| formula | system | theory | remark | C–H bond length [Å] | d_C-C [Å] | C–Mg bond length [Å] | height relative to the topmost heavy atom of the surface before adsorption [Å] |
|---|---|---|---|---|---|---|---|
| bare Rh(111) slab | C atom (in C5H5Mg; bonded to H, 2 C and Mg; one of 5 alike) of reacted MgCp2 (split into C5H5Mg (on Rh) and C5H5 (on Rh)), adsorption density 1.01 nm⁻² | r2SCAN+rVV10 | other products may be lower | 1.08 | 1.42 | 2.34 | 4.2 |